* ZrTiS4(010) surface [P21/m, No. 11], 3.7 Å film: GGA-PBE EA 4.94 eV
* GeSb2Se2Te2 [R3m, No. 160], free-standing 2D crystal, 1 layer: rev-vdW-DF2 (remark: doubtful) EA 5.11 eV
* Ge3Si(10-10) surface [P63mc, No. 186], 3.5 Å film, hydrogen-capped: HSE06@PBE EA 2.97 eV
* MoSeTe, sheet: LDA (remark: doubtful) EA 4.19 eV
* SnSSe [P-3m1], sheet, 2 layers: LDA (remark: doubtful) EA 5.67 eV
* CuPt-ordered InGaP2 [R3m], (11-20) surface, 4.0 Å film: GGA-PBEsol EA 3.73 eV
* KAgSiO3 [C2/c], (001) surface, 7.5 Å film: GGA-PBE EA 2.65 eV
* In2PBi [R3m], (11-20) surface, 4.4 Å film: GGA-PBE EA 3.34 eV
* alpha-quartz SiO2(0001) surface, 5.5 Å film: HSE06@PBE EA 4.21 eV; vs lab value: SiO2 (amorphous): electron affinity = 0.9 eV (298 K)
* MoSSe [P-3m1, No. 164], free-standing 2D crystal, 2 layers: HSE06@PBE EA 3.30 eV
* cubic BAs(110) surface [F-43m, No. 216], 11.8 Å film: PBE+D3(BJ) EA 4.86 eV
* InGaSb2(11-20) surface [P3m1, No. 156], 8.9 Å film: GGA-PBE EA 3.61 eV
* InGaSe2 [R3m, No. 160], free-standing 2D crystal, 3 layers: PBE+D3 (remark: doubtful) EA 4.41 eV
* 12R-PbI2, free-standing 2D crystal, 3 layers: LAK EA 3.51 eV
* GeBiSbTe4 [R3m, No. 160], free-standing 2D crystal, 2 layers: rev-vdW-DF2 (remark: doubtful) EA 4.44 eV
* trirutile-type MgTa2O6(001) surface, 18.4 Å film: MS2 EA 4.75 eV
* MgZnBr4 [C2/m], sheet, 2 layers: LDA EA 3.99 eV
* AlIn5TeSe3S2, free-standing 2D crystal: r²SCAN+D4 EA 4.12 eV
* LiAgF2(100) surface [Pmn21, No. 31], 4.7 Å film: rSCAN EA 4.04 eV
* SnSi2 [I41/amd], (100) surface, 4.1 Å film, hydrogen-capped: HSEsol EA 3.16 eV
* B1 BaSe(001) surface, 13.3 Å film: PBE0@PBE EA 1.70 eV; vs lab value: BaSe (cubic, Fm-3m): electron affinity = 0.95 eV (298 K)
* α-SnO [P4/nmm], sheet, 2 layers: LDA EA 3.95 eV; vs lab value: SnO (P4/nmm): electron affinity = 3.8 eV (printed film about 4 nm thick, UPS)
* CuGaBr4 [P2/m, No. 10], free-standing 2D crystal, 1 layer: PBE+D3(BJ) EA 4.67 eV
* AlB2N3, free-standing 2D crystal: HSE EA 1.39 eV
* LaScO3(10-10) surface [P63/mmc, No. 194], 9.7 Å film: GGA-PBEsol EA 2.37 eV
* TlGaSe2(100) surface [I4/mcm, No. 140], 15.6 Å film: LDA EA 5.23 eV
* Hg3Zn2SeTe4(010) surface [Cm, No. 8], 4.5 Å film: GGA-PBE EA 3.73 eV
* CdZn2S3(100) surface [I-4m2, No. 119], 7.9 Å film: RPBE EA 3.85 eV
* GaAlN2(11-20) surface [P3m1, No. 156], 4.8 Å film: r²SCAN+D3(BJ) EA 3.73 eV
* SnGeSe4 [C2/m, No. 12], free-standing 2D crystal, 2 layers: r²SCAN+rVV10 EA 5.68 eV
* CsCdBr3 [P63/mmc], (10-10) surface, 6.6 Å film: r²SCAN EA 2.16 eV
* MnBi2Te4 [R-3m, No. 166], free-standing 2D crystal, 2 layers: PBE+U EA 3.98 eV